Calculated properties

Task: estimate the PBE0-D3(BJ) on r2SCAN+rVV10 geometries result for one HF molecule in organosilicate glass (SiCOH) with two methyl groups to three Si (modelled as Si27C18O45H54) (remark: not checked against measurements; the glass is a bond-switching model; in some cells what the saddle joins is unconfirmed, or a lower path may be missing, or the top is approximate, as no saddle converged, or the gas only turns or shifts at the saddle, or one of the path's saddles is unconfirmed, so the barrier may be too low).
Answer: permeation energy barrier ΔE_perm (top of the easiest pathway through the glass, with the free gas as zero), median value for 5 cells -0.15 eV and overall diffusion barrier along the optimal minimum-energy path (MEP) through the glass, referenced to the lowest-energy site (5-cell median) 0.34 eV

Task: estimate the r2SCAN on r2SCAN+rVV10 geometries result for one triplet O2 molecule in normal-density SiO2 continuous random network generated by bond switching (at the bottleneck of one simulation cell, in a ring of 7 Si and 7 O, centered 2.36 Å from the nearest atom of the unperturbed glass, shortest O–O contact 2.48 Å) (remark: the same calculation in r2SCAN+rVV10 missed its lab check on average over such films; the glass is a bond-switching model; the search can miss sites where the gas takes an electron or reacts).
Answer: E_TS − E_gas for permeation (TS: highest point of the easiest path through the glass, gas: free-gas reference state) 0.95 eV and percolation barrier for diffusion through the glass, measured from the deepest site 1.05 eV

Q: What does r2SCAN+rVV10 give for one H2 molecule in organosilicate glass (SiCOH) with one methyl group to each Si (modelled as Si22C22O33H66) (remark: not checked against measurements; the glass is a bond-switching model)?
A: The permeation energy barrier ΔE_perm (top of the easiest pathway through the glass, with the free gas as zero), median value for 5 cells is 0.14 eV, the permeation barrier height ΔE‡ + ΔZPE (highest point of the easiest path through the glass minus the free gas, median of 5 cells) is 0.21 eV, the overall diffusion barrier along the optimal minimum-energy path (MEP) through the glass, referenced to the lowest-energy site (5-cell median) is 0.24 eV and the zero-point-corrected migration barrier (maximum along the most favorable pathway through the glass, referenced to the deepest site, median of 5 simulation cells) is 0.26 eV.

Q: What does PBE0-D3(BJ) on r2SCAN+rVV10 geometries give for one Kr atom in Si2N2O glass (in the bottleneck ring (6 Si, 5 N, 1 O) of one supercell, centered 1.72 Å from the nearest atom of the undistorted network, nearest contact 2.35 Å (Kr–Si)) (remark: not checked against measurements; a learned potential made the glass; bonds of the glass change)?
A: The E_TS − E_gas for permeation (TS: highest point of the easiest path through the glass, gas: free-gas reference state) is 6.20 eV and the percolation barrier for diffusion through the glass, measured from the deepest site is 5.85 eV.

Q: What does PBE0-D3(BJ) on r2SCAN+rVV10 geometries give for one NH3 molecule in BPSG dielectric containing three boron and two phosphorus atoms per 14 silicon atoms (represented by Si28B6P4O75) (migration bottleneck in a single cell, within a ring of 7 Si, 1 B, 1 P and 9 O, nearest atom of the unperturbed glass 2.09 Å from the center, H–O the shortest contact at 2.24 Å) (remark: not checked against measurements; the glass is a bond-switching model; a lower path may be missing)?
A: The E_TS − E_gas for permeation (TS: highest point of the easiest path through the glass, gas: free-gas reference state) is 0.45 eV and the percolation barrier for diffusion through the glass, measured from the deepest site is 1.52 eV.

Task: estimate the rev-vdW-DF2 on r2SCAN+rVV10 geometries result for one CO molecule in amorphous Si42C10O64 cell representing H-free SiOC with 9 at.% C (limiting constriction of one cell, 6 Si/1 C/5 O ring, centered 1.78 Å from the closest atom of the pristine network, guest–host d_min = 2.30 Å for C···O) (remark: not checked against measurements; the glass is a bond-switching model; for the intact gas, which may also react with the glass).
Answer: E_TS − E_gas for permeation (TS: highest point of the easiest path through the glass, gas: free-gas reference state) 2.60 eV and percolation barrier for diffusion through the glass, measured from the deepest site 2.94 eV

Task: estimate the r2SCAN on r2SCAN+rVV10 geometries result for one H2O molecule in amorphous SiO2 network averaging 1/6 OH group per Si atom (model stoichiometry Si36O75H6) (single-cell bottleneck in a ring containing 7 silicon and 7 oxygen atoms, center-to-nearest-atom distance 2.04 Å in the pristine glass, closest approach 1.97 Å between H and O) (remark: not checked against measurements; the glass is a bond-switching model).
Answer: E_TS − E_gas for permeation (TS: highest point of the easiest path through the glass, gas: free-gas reference state) 0.28 eV and percolation barrier for diffusion through the glass, measured from the deepest site 0.87 eV

Task: estimate the PBE0-D3(BJ) on r2SCAN+rVV10 geometries result for one H2O molecule in phosphosilicate glass (P/Si molar ratio 0.125, simulated as Si32P4O74) (single-cell bottleneck in a ring containing 8 silicon and 8 oxygen atoms, center-to-nearest-atom distance 1.46 Å in the pristine glass, closest approach 1.56 Å between H and O) (remark: not checked against measurements; the glass is a bond-switching model; a lower path may be missing).
Answer: E_TS − E_gas for permeation (TS: highest point of the easiest path through the glass, gas: free-gas reference state) 0.27 eV and percolation barrier for diffusion through the glass, measured from the deepest site 0.83 eV

Q: What does PBE0-D3(BJ) on r2SCAN+rVV10 geometries give for one H2O molecule in a-SiBCN containing 8 at.% H (Si28B24N54C8H10 cell) (migration bottleneck in a single cell, within a ring of 3 Si, 4 B, 1 C and 6 N, nearest atom of the unperturbed glass 1.63 Å from the center, H–N the shortest contact at 1.64 Å) (remark: not checked against measurements; the glass is a bond-switching model; for the intact gas, which may also react with the glass)?
A: The E_TS − E_gas for permeation (TS: highest point of the easiest path through the glass, gas: free-gas reference state) is 0.80 eV and the percolation barrier for diffusion through the glass, measured from the deepest site is 1.58 eV.

Task: estimate the PBE0-D3(BJ) on r2SCAN+rVV10 geometries result for one H2 molecule in amorphous carbon-doped silicon oxide (SiCOH) with a methyl/Si molar ratio of one third (represented by Si30C10O55H30) (at one supercell's bottleneck, with a closest H–H contact of 2.19 Å and its centre 2.27 Å from the nearest atom of the empty host) (remark: not checked against measurements; the glass is a bond-switching model; the gas only turns or shifts at the saddle; the top is approximate, as no saddle converged).
Answer: E_TS − E_gas for permeation (TS: highest point of the easiest path through the glass, gas: free-gas reference state) 0.07 eV and percolation barrier for diffusion through the glass, measured from the deepest site 0.22 eV

Q: What does r2SCAN+rVV10 give for one N2 molecule in hydrogenated amorphous silicon carbide (SiC:H) with 42% H (modelled as Si40C44H60) (remark: not checked against measurements; the glass is a bond-switching model; in some cells the top is approximate, as no saddle converged)?
A: The permeation energy barrier ΔE_perm (top of the easiest pathway through the glass, with the free gas as zero), median value for 5 cells is 1.97 eV, the permeation barrier height ΔE‡ + ΔZPE (highest point of the easiest path through the glass minus the free gas, median of 5 cells) is 2.03 eV, the overall diffusion barrier along the optimal minimum-energy path (MEP) through the glass, referenced to the lowest-energy site (5-cell median) is 1.88 eV and the zero-point-corrected migration barrier (maximum along the most favorable pathway through the glass, referenced to the deepest site, median of 5 simulation cells) is 1.88 eV.

Q: What does r2SCAN+rVV10 give for one Ne atom in hydrogenated amorphous carbon (a-C:H) with 36% H (modelled as C96H54) (at one cell's bottleneck, centred 1.89 Å from the nearest atom of the undisturbed glass, closest contact Ne to H 1.99 Å) (remark: not checked against measurements; the glass is a bond-switching model)?
A: The E_TS − E_gas for permeation (TS: highest point of the easiest path through the glass, gas: free-gas reference state) is 0.40 eV, the percolation barrier for diffusion through the glass, measured from the deepest site is 0.56 eV and the ZPE correction to the permeation barrier is 0.03 eV.

Q: What does r2SCAN on r2SCAN+rVV10 geometries give for one Ar atom in Al2O3 glass (at the migration bottleneck of one model cell, inside a ring containing 6 Al and 6 O, centre 0.88 Å from the nearest atom of the guest-free glass, minimum guest–host distance 2.22 Å (Ar–Al)) (remark: not checked against measurements; a learned potential made the glass; bonds of the glass change; a lower path may be missing)?
A: The E_TS − E_gas for permeation (TS: highest point of the easiest path through the glass, gas: free-gas reference state) is 5.71 eV and the percolation barrier for diffusion through the glass, measured from the deepest site is 4.72 eV.

Q: What does rev-vdW-DF2 on r2SCAN+rVV10 geometries give for one Ar atom in amorphous ZrO2 (at one cell's bottleneck, in a ring of 5 Zr and 5 O atoms, centred 1.74 Å from the nearest atom of the undisturbed glass, closest contact Ar to O 2.36 Å) (remark: not checked against measurements; a learned potential made the glass; bonds of the glass change; a lower path may be missing)?
A: The E_TS − E_gas for permeation (TS: highest point of the easiest path through the glass, gas: free-gas reference state) is 5.85 eV and the percolation barrier for diffusion through the glass, measured from the deepest site is 4.50 eV.

Task: estimate the rev-vdW-DF2 on r2SCAN+rVV10 geometries result for one CO molecule in amorphous organosilicate dielectric (SiCOH) with a CH2 bridge fraction of 0.25 (model composition Si32C16O48H32) (at one cell's bottleneck, in a ring of 12 Si, 3 C and 9 O atoms, centred 1.73 Å from the nearest atom of the undisturbed glass, closest contact C to H 2.29 Å) (remark: not checked against measurements; the glass is a bond-switching model).
Answer: E_TS − E_gas for permeation (TS: highest point of the easiest path through the glass, gas: free-gas reference state) 0.21 eV and percolation barrier for diffusion through the glass, measured from the deepest site 0.49 eV